Computed values

Formula	Symmetry	Case	Functional	Remark	Result	observed
Sc2ZnPd	No. 225	-	r2SCAN meta-GGA	-	ρ 5.975 g/cc; average nearest-neighbor distance 2.869 angstrom; a 6.626 angstrom; average distance from the Zn site to its 8 nearest neighbors 2.869 angstrom	-
InAl4N4As	No. 160	-	r2SCAN meta-GGA	-	ρ 4.374 g/cc; average nearest-neighbor distance 1.966 angstrom; a 3.317 angstrom; lattice constant c 42.27 angstrom; average distance from the N site to its 4 nearest neighbors 2.006 angstrom	-
Fe3S4	No. 227	-	DFT (PBEsol)	doubtful	ρ 4.973 g/cc; average nearest-neighbor distance 2.133 angstrom; a 9.245 angstrom; average distance from the S site to its 4 nearest neighbors 2.220 angstrom	Fe3S4 (greigite, Fd-3m): density 4.079 g/cm³ (calculated from X-ray cell)
NiPt	No. 166	-	r2SCAN meta-GGA	-	ρ 15.85 g/cc; average nearest-neighbor distance 2.517 angstrom; a 2.685 angstrom; lattice constant c 25.57 angstrom; average distance from the Ni site to its 12 nearest neighbors 2.601 angstrom	-
MgCd2HgTe4	No. 156	-	r2SCAN meta-GGA	-	ρ 5.696 g/cc; average nearest-neighbor distance 2.827 angstrom; a 4.623 angstrom; lattice constant c 15.12 angstrom; average distance from the Te site to its 4 nearest neighbors 2.833 angstrom	-
CsAu2Cl2I	No. 11	-	r2SCAN meta-GGA	-	ρ 6.288 g/cc; average nearest-neighbor distance 2.789 angstrom; a 7.693 angstrom; unit-cell parameter b 5.633 angstrom; lattice constant c 9.346 angstrom; β angle of the conventional unit cell 109.1 °	-
Li3Ga	No. 225	-	r2SCAN meta-GGA	-	ρ 2.363 g/cc; average nearest-neighbor distance 2.744 angstrom; a 6.337 angstrom; average distance from the Li site to its 8 nearest neighbors 2.744 angstrom	-
Ba2Pd2TeSe	No. 12	-	r2SCAN meta-GGA	-	ρ 6.972 g/cc; average nearest-neighbor distance 2.891 angstrom; a 19.52 angstrom; unit-cell parameter b 4.627 angstrom; lattice constant c 8.026 angstrom; β angle of the conventional unit cell 114.2 °	-
Pt4Pd6LiAg	No. 139	-	r2SCAN meta-GGA	-	ρ 14.12 g/cc; average nearest-neighbor distance 2.761 angstrom; a 3.905 angstrom; lattice constant c 23.65 angstrom; average distance from the Ag site to its 12 nearest neighbors 2.773 angstrom	-
CaScGa	No. 194	-	r2SCAN meta-GGA	-	ρ 3.627 g/cc; average nearest-neighbor distance 3.001 angstrom; a 4.932 angstrom; lattice constant c 6.725 angstrom; average distance from the Ca site to its 14 nearest neighbors 3.315 angstrom	-
Ca2CN2F2	No. 164	-	r2SCAN meta-GGA	-	ρ 2.641 g/cc; average nearest-neighbor distance 1.859 angstrom; a 3.759 angstrom; lattice constant c 8.127 angstrom; average distance from the Ca site to its 7 nearest neighbors 2.406 angstrom	-
RbLiCdTe2	No. 119	-	r2SCAN meta-GGA	-	ρ 4.663 g/cc; average nearest-neighbor distance 3.071 angstrom; a 4.605 angstrom; lattice constant c 15.45 angstrom; average distance from the Te site to its 4 nearest neighbors 2.862 angstrom	-
Nb2TiMo	No. 35	-	r2SCAN meta-GGA	-	ρ 8.032 g/cc; average nearest-neighbor distance 2.716 angstrom; a 3.242 angstrom; unit-cell parameter b 4.662 angstrom; lattice constant c 9.017 angstrom; average distance from the Ti site to its 14 nearest neighbors 2.983 angstrom	-
Pb2SnZnSe4	No. 6	-	r2SCAN meta-GGA	-	ρ 6.036 g/cc; average nearest-neighbor distance 2.628 angstrom; a 7.206 angstrom; unit-cell parameter b 3.998 angstrom; lattice constant c 9.106 angstrom; β angle of the conventional unit cell 106.5 °	-
VCrW	No. 42	-	r2SCAN meta-GGA	-	ρ 11.81 g/cc; average nearest-neighbor distance 2.562 angstrom; average distance from V to its 8 nearest neighbors 2.600 angstrom; average distance from Cr to its 8 nearest neighbors 2.568 angstrom	-
B1 ZnO	-	-	DFT (PBEsol)	-	ρ 6.923 g/cc; average nearest-neighbor distance 2.137 angstrom; a 4.274 angstrom; average distance from the Zn site to its 6 nearest neighbors 2.137 angstrom	density 6.91 g/cm³ (rock salt), a = 4.28 Å (NaCl type)
Fe6MnPdB4	No. 38	-	r2SCAN meta-GGA	-	ρ 7.749 g/cc; average nearest-neighbor distance 2.115 angstrom; a 4.314 angstrom; unit-cell parameter b 7.302 angstrom; lattice constant c 7.342 angstrom; average distance from Mn to its 15 nearest neighbors 2.519 angstrom	-
MgHgGe2P4	I-4	-	HSE06 hybrid DFT	-	ρ 4.629 g/cc; average nearest-neighbor distance 2.386 angstrom; a 5.734 angstrom; lattice constant c 10.78 angstrom; average distance from Ge to its 4 nearest neighbors 2.334 angstrom	-
MoPt6Zn	No. 123	-	r2SCAN meta-GGA	-	ρ 18.43 g/cc; average nearest-neighbor distance 2.751 angstrom; a 3.922 angstrom; lattice constant c 7.804 angstrom; average distance from the Pt site to its 12 nearest neighbors 2.769 angstrom	-
CuInSnSe4	No. 82	-	r2SCAN meta-GGA	-	ρ 5.372 g/cc; average nearest-neighbor distance 2.471 angstrom; a 5.778 angstrom; lattice constant c 11.35 angstrom; average distance from the In site to its 4 nearest neighbors 2.615 angstrom	CuInSnSe4 (tetragonal): density 5.7 g/cm³ (experimental)
Ta3Ti2CN4	No. 187	-	r2SCAN meta-GGA	-	ρ 11.09 g/cc; average nearest-neighbor distance 2.186 angstrom; a 2.946 angstrom; lattice constant c 14.07 angstrom; average distance from the Ti site to its 6 nearest neighbors 2.200 angstrom	-
CrAs2	No. 187	-	r2SCAN meta-GGA	-	ρ 6.519 g/cc; average nearest-neighbor distance 2.400 angstrom; a 3.353 angstrom; lattice constant c 5.279 angstrom; avg. 1NN shell distance (As site) 2.400 angstrom	-
Sr2In	No. 139	-	r2SCAN meta-GGA	-	ρ 3.915 g/cc; average nearest-neighbor distance 3.496 angstrom; a 4.089 angstrom; lattice constant c 14.71 angstrom; average distance from the Sr site to its 12 nearest neighbors 3.977 angstrom	-
CsCd4P2As	No. 123	-	r2SCAN meta-GGA	-	ρ 5.521 g/cc; average nearest-neighbor distance 2.814 angstrom; a 4.470 angstrom; lattice constant c 10.83 angstrom; average distance from the Cd site to its 4 nearest neighbors 2.745 angstrom	-
K2SF4Cl2	No. 87	-	DFT (PBEsol)	-	ρ 2.208 g/cc; average nearest-neighbor distance 2.133 angstrom; a 6.625 angstrom; lattice constant c 8.813 angstrom; average distance from the K site to its 4 nearest neighbors 2.659 angstrom	-
Mg2CdAu3Zn2	Immm	-	r2SCAN meta-GGA	-	ρ 10.61 g/cc; average nearest-neighbor distance 2.730 angstrom; a 3.707 angstrom; unit-cell parameter b 4.258 angstrom; lattice constant c 17.51 angstrom; average distance from the Au site to its 12 nearest neighbors 2.951 angstrom	-
TiNbGe4	No. 22	-	r2SCAN meta-GGA	-	ρ 7.457 g/cc; average nearest-neighbor distance 2.628 angstrom; a 5.017 angstrom; unit-cell parameter b 8.681 angstrom; lattice constant c 8.820 angstrom; average distance from the Nb site to its 10 nearest neighbors 2.800 angstrom	-
CoNi3Ag2	No. 10	-	r2SCAN meta-GGA	-	ρ 9.634 g/cc; average nearest-neighbor distance 2.469 angstrom; a 4.383 angstrom; unit-cell parameter b 2.731 angstrom; lattice constant c 6.576 angstrom; β angle of the conventional unit cell 99.33 °	-
A15 V3Au	-	+2.4% isotropic strain within the (001) plane	r2SCAN meta-GGA	-	ρ 9.913 g/cc; average nearest-neighbor distance 2.479 angstrom; smallest first-neighbour distance of vanadium 2.385 angstrom; maximum first-shell V–neighbour separation r_max 3.030 angstrom; strain perpendicular to the (001) plane -1.430 %	-
full-Heusler Ba2AuSb	-	-	r2SCAN meta-GGA	doubtful: two programs disagree under PBEsol	ρ 6.980 g/cc	-
SrMgSSe	No. 160	-	r2SCAN meta-GGA	-	ρ 3.889 g/cc; average nearest-neighbor distance 2.801 angstrom; a 4.065 angstrom; lattice constant c 19.96 angstrom; average distance from the Mg site to its 6 nearest neighbors 2.754 angstrom	-
Fe2P	No. 140	-	r2SCAN meta-GGA	-	ρ 7.022 g/cc; average nearest-neighbor distance 2.311 angstrom; a 5.298 angstrom; lattice constant c 4.809 angstrom; average distance from the P site to its 10 nearest neighbors 2.330 angstrom	Fe2P (P-62m): density 6.8 g/cm³ (300 K)